{"compound": "tetragonal strontium ruthenium oxide SrRuO3", "space_group": "I4/mcm", "method": "MACE-MPA-0 (machine-learned potential)", "remark": "without LO-TO splitting", "highest optical phonon frequency at Γ [cm^-1]": 594}
{"compound": "HfAg2", "space_group": "P4/nmm", "method": "HSE06 hybrid DFT", "remark": "without LO-TO splitting", "highest optical phonon frequency at Γ [cm^-1]": 165}